{"formula": "ZrReSn2S8", "sg": "C2/m", "xc": "DFT-r2SCAN", "V/N [A^3/atom]": 23.2}